HSE06 + SOC gives In_i in the a-Ti0.50Si0.50 layer of a contact to Si (site 1, coordination 2 Ti + 8 Si, sample 1) a segregation energy from the bulk of -1.43 eV and a shift of the electron barrier of 0.103 eV. HSE06 + SOC predicts that the Sb-on-Si defect in atomic layer 5 (site 1, next to 4 Si atoms) of the Si/amorphous Pt0.50Si0.50 junction, sample 1 has a segregation energy from the bulk of -0.64 eV and a shift of the electron barrier of -1.545 eV. r2SCAN (VASP, relaxed, cutoff ev: 450, datasets: semicore, force limit: 0.015, spin orbit: False) predicts that sample 4 of the junction between Si0.5Ge0.5 and amorphous Ti0.33(Si,Ge)0.67 with In in place of Ge (atomic layer 3, site 4, first coordination shell: 1 Ti, 1 Ge, 3 Si) has a segregation energy from the bulk of -0.63 eV, a shift of the electron barrier of 0.447 eV and a volume added by the dopant of 5.20 Å³. r2SCAN (our DFT code, on VASP's structure) gives S for Si in the film (site 2, with 5 Ti and 3 Si as neighbours) at a contact of amorphous Ti0.50Si0.50 on Si, sample 1 a segregation energy from the bulk of -1.73 eV and a shift of the electron barrier of 0.047 eV. HSE06 + SOC predicts that sample 2 of the junction between Si0.5Ge0.5 and amorphous Ti0.33(Si,Ge)0.67 with Sb in place of Ge (atomic layer 1, site 4, first coordination shell: 2 Ti, 2 Ge, 1 Si) has a segregation energy from the bulk of -1.37 eV and a shift of the electron barrier of -0.265 eV. r2SCAN (VASP, unrelaxed) gives As substituting for Ge in an amorphous Ti0.62(Si,Ge)0.38 contact film on Si0.5Ge0.5 (sample 2, site 6, 6 Ti and 1 Si neighbors) a segregation energy from the bulk of -1.28 eV and a shift of the electron barrier of -0.011 eV. HSE06 + SOC predicts that the Sn-on-Si defect in atomic layer 4 (site 1, next to 4 Si atoms) of the Si/amorphous Zr0.50Si0.50 junction, sample 2 has a segregation energy from the bulk of 0.16 eV and a shift of the electron barrier of -0.029 eV. HSE06 + SOC gives the aluminum impurity occupying silicon site 6, surrounded by 9 Ti, in an amorphous Ti0.62Si0.38 contact layer on silicon (sample 2) a segregation energy from the bulk of -0.4 eV and a shift of the electron barrier of 0.027 eV. HSE06 + SOC gives the Sn-on-Si defect in atomic layer 3 (site 2, next to 4 Si atoms) of the Si/amorphous Ti0.33Si0.67 junction, sample 4 a segregation energy from the bulk of 0.12 eV and a shift of the electron barrier of -0.024 eV. r2SCAN (our DFT code, on VASP's structure, force limit: 0.01) predicts that the carbon dopant replacing silicon at film site 12, next to 8 Ti and 1 Si atoms, in sample 18 of an amorphous Ti0.50Si0.50 contact to silicon has a segregation energy from the bulk of 0.49 eV and a shift of the electron barrier of -0.003 eV. r2SCAN (our DFT code, on VASP's structure) gives As for Si in the film (site 1, with 2 Ti and 4 Si as neighbours) at a contact of amorphous Ti0.50Si0.50 on Si, sample 6 a segregation energy from the bulk of -0.51 eV and a shift of the electron barrier of -0.128 eV. HSE06 + SOC gives P_Si at the a-Ti0.33(Si,Ge)0.67/Si0.5Ge0.5 contact (sample 2, plane 1, site 1, neighbours: 2 Ge, 2 Si) a segregation energy from the bulk of -1.07 eV and a shift of the electron barrier of -0.250 eV.